RPBE on r2SCAN geometries gives Ag on Pd's site in amorphous Pd80Si20 (mean over sites) (remark: not checked against measurements; a learned potential made the glass; some hops differ from the host atom's; only 2 sites gave a value; sites were chosen for an easy hop of the host's atom) an E<sub>b</sub>(solute–V_Pd), neighbouring pair, positive for attraction of 0.10 eV.